Simulation summary

compound; symmetry; theory; result
La2 Mn1 Rh3 Sb4; P-4m2; DFT (r2SCAN); DOS at E_F 0.43 per eV per atom
Ag2 La1 Si1 Sn1; I4mm; DFT (r2SCAN); "dip position in the reflection spectrum 700 nm; reflectance at the local minimum of the reflection spectrum 45 %"